Computed values

At the r²SCAN level, Ti3PdSi4 (Pm, #6) (+1% biaxial strain in the (001) plane) shows a cell volume per atom of 14.9 Å^3/atom. According to PBEsol, TiSn3S4Se4 (Cm) (+3% uniaxial strain along [100]) has a cell volume per atom of 24.3 Å^3/atom. According to PBEsol, BaCuPbO4 (I4mm, #107) (+1.5% biaxial strain in the (100) plane) has a cell volume per atom of 14.0 Å^3/atom. At the rev-vdW-DF2 level, BiGaSe2Te (R3m, #160) shows a cell volume per atom of 28.1 Å^3/atom. According to PBE, SrMn2As2 (P-3m1, #164) has a cell volume per atom of 22.5 Å^3/atom. At the PET-MAD-S 1.6 (machine-learned potential) level, Ge4WSnO8 (P2/m, #10) shows a cell volume per atom of 14.4 Å^3/atom. At the PBEsol level, Ac2ZnGe (Fm-3m, #225) shows a cell volume per atom of 28.2 Å^3/atom. According to PBE, Cd2SnMgO4 (P4mm) has a cell volume per atom of 15.3 Å^3/atom.